DFT results

the reaction Al(CH3)2Cl* → Al(CH3)Cl* + CH3* on Al-terminated θ-CuAl2(001) precovered with 2.2 acac per nm², 1.83 nm² cell, acac: acetylacetonate by harmonic transition-state theory on r²SCAN+rVV10//rev-vdW-DF2 (remark: the same calculation in rev-vdW-DF2 missed its lab check on clean surfaces' barriers; the surface itself rearranges; the layer has a lower arrangement that the search missed; may be too fast, as any rise to the separated fragments isn't counted) → log10 of the forward rate constant in s⁻¹ at 200 °C 4.0, log10 of the forward rate constant in s⁻¹ at 300 °C 5.4, log10 of the forward rate constant in s⁻¹ at 400 °C 6.4
the reaction Mo(Cp)* + H* → Mo* + CpH* on Mo(110) by harmonic transition-state theory on optB88-vdW//rev-vdW-DF2 (remark: the same calculation in rev-vdW-DF2 missed its lab check on barriers; the saddle is only one stage's, and another may be higher; the barrier may be far too high, as the path may not begin at the reactant's lowest pose; DFT didn't follow the whole path) → common logarithm of the rate constant of the forward reaction in s⁻¹ per site, at 200 °C and unit coverages 2.5, common logarithm of the rate constant of the forward reaction in s⁻¹ per site, at 300 °C and unit coverages 4.3, common logarithm of the rate constant of the forward reaction in s⁻¹ per site, at 400 °C and unit coverages 5.5, common logarithm of the rate constant of the back reaction in s⁻¹ per site, at 300 °C and unit coverages 10.6
surface reaction SiI2* → SiI* + I* on the Ni-terminated δ-Ni2Si(100) surface (axes b < a < c) by harmonic transition-state theory on RPBE//rev-vdW-DF2 (remark: a bond is so stretched that an adsorbate may be little more than its pieces; the saddle has no imaginary mode on a rigid slab) → log10 of the forward rate constant in s⁻¹ at 200 °C 12.4, log10 of the forward rate constant in s⁻¹ at 300 °C 12.3, log10 of the forward rate constant in s⁻¹ at 400 °C 12.3, common logarithm of the rate constant of the back reaction in s⁻¹ per site, at 300 °C and unit coverages 8.8
step in which adsorbed IrCl(CO)3 and adsorbed AlI2 react to give adsorbed Ir(CO)3 and adsorbed AlClI2 on Al/Ir-terminated IrAl(110) by harmonic transition-state theory on optB88-vdW//rev-vdW-DF2 (remark: the same calculation in rev-vdW-DF2 missed its lab check on barriers; only an estimate, as no saddle converged) → common logarithm of the rate constant of the forward reaction in s⁻¹ per site, at 200 °C and unit coverages 13.0, common logarithm of the rate constant of the forward reaction in s⁻¹ per site, at 300 °C and unit coverages 13.1, common logarithm of the rate constant of the forward reaction in s⁻¹ per site, at 400 °C and unit coverages 13.1, common logarithm of the rate constant of the back reaction in s⁻¹ per site, at 300 °C and unit coverages -0.1
reaction Rh(CH2CHCHCH2)(Cp)* → Rh(CH2CHCHCH2)* + (Cp)* on Rh(211) by harmonic transition-state theory on rev-vdW-DF2 (remark: this method missed its lab check on barriers; no saddle, and the path may rise further) → log10 of the forward rate constant in s⁻¹ at 200 °C 11.5, log10 of the forward rate constant in s⁻¹ at 300 °C 11.8, log10 of the forward rate constant in s⁻¹ at 400 °C 11.9, common logarithm of the rate constant of the back reaction in s⁻¹ per site, at 300 °C and unit coverages 1.7, log10 of the reactive sticking coefficient at 300 °C 0.0
the reaction AlH(CH3)2F* → Al(CH3)2F* + H* on Al-terminated Al3Ti(110) by harmonic transition-state theory on optB88-vdW//rev-vdW-DF2 (remark: the same calculation in rev-vdW-DF2 missed its lab check on barriers) → log10 of the forward rate constant in s⁻¹ at 200 °C 9.7, log10 of the forward rate constant in s⁻¹ at 300 °C 10.1, log10 of the forward rate constant in s⁻¹ at 400 °C 10.3, common logarithm of the rate constant of the back reaction in s⁻¹ per site, at 300 °C and unit coverages 11.6
reaction IrO(chd)* → Ir(chd)* + O* on Ir(111), chd: 1,3-cyclohexadiene by harmonic transition-state theory on optB88-vdW//rev-vdW-DF2 (remark: the same calculation in rev-vdW-DF2 missed its lab check on barriers) → log10 of the forward rate constant in s⁻¹ at 200 °C 10.1, log10 of the forward rate constant in s⁻¹ at 300 °C 10.7, log10 of the forward rate constant in s⁻¹ at 400 °C 11.2, common logarithm of the rate constant of the back reaction in s⁻¹ per site, at 300 °C and unit coverages 7.9
ligand loss from adsorbed Ru(cyclo[C(CHCH3)CHCHCHCHCH])(chd) to give Ru(chd)* and cyclo[C(CHCH3)CHCHCHCHCH]* on Ru(0001), chd: 1,3-cyclohexadiene by harmonic transition-state theory on r²SCAN+rVV10//rev-vdW-DF2 (remark: the same calculation in rev-vdW-DF2 missed its lab check on barriers; close to its periodic image, so may depend on the cell's size; the barrier may be far too high, as the path may not begin at the reactant's lowest pose; no saddle, as the path falls straight to the products) → log10 of the forward rate constant in s⁻¹ at 200 °C 7.5, log10 of the forward rate constant in s⁻¹ at 300 °C 8.5, log10 of the forward rate constant in s⁻¹ at 400 °C 9.2, common logarithm of the rate constant of the back reaction in s⁻¹ per site, at 300 °C and unit coverages 4.8
splitting of CH3C(CH)NC(CH3)(O)O* into co-products CH3C(CH)N* and CH3C(O)O* on the (111) face of copper by harmonic transition-state theory on RPBE//rev-vdW-DF2 → log10 of the forward rate constant in s⁻¹ at 200 °C 10.2, log10 of the forward rate constant in s⁻¹ at 300 °C 10.7, log10 of the forward rate constant in s⁻¹ at 400 °C 11.1, common logarithm of the rate constant of the back reaction in s⁻¹ per site, at 300 °C and unit coverages -1.2
W(C2H5)F2(ads) → W(C2H5)F(ads) + F(ads) on the W(110) surface by harmonic transition-state theory on r²SCAN+rVV10//rev-vdW-DF2 (remark: the same calculation in rev-vdW-DF2 missed its lab check on barriers) → log10 of the forward rate constant in s⁻¹ at 200 °C 9.6, log10 of the forward rate constant in s⁻¹ at 300 °C 10.3, log10 of the forward rate constant in s⁻¹ at 400 °C 10.8, common logarithm of the rate constant of the back reaction in s⁻¹ per site, at 300 °C and unit coverages 8.8
reaction Pt(MeCp)(CH3)2* → Pt(MeCp)(CH3)* + CH3* on Si-terminated PtSi(011) (axes b < a < c) by harmonic transition-state theory on RPBE//rev-vdW-DF2 (remark: the barrier may be far too high, as the path may not begin at the reactant's lowest pose) → log10 of the forward rate constant in s⁻¹ at 200 °C 7.7, log10 of the forward rate constant in s⁻¹ at 300 °C 8.7, log10 of the forward rate constant in s⁻¹ at 400 °C 9.4, common logarithm of the rate constant of the back reaction in s⁻¹ per site, at 300 °C and unit coverages -4.7
splitting of CH2C(O)CHCO* into co-products CH2C(CH)O* and CO* on the (111) face of nickel by harmonic transition-state theory on RPBE//rev-vdW-DF2 → log10 of the forward rate constant in s⁻¹ at 200 °C 8.3, log10 of the forward rate constant in s⁻¹ at 300 °C 9.2, log10 of the forward rate constant in s⁻¹ at 400 °C 9.9, common logarithm of the rate constant of the back reaction in s⁻¹ per site, at 300 °C and unit coverages 3.1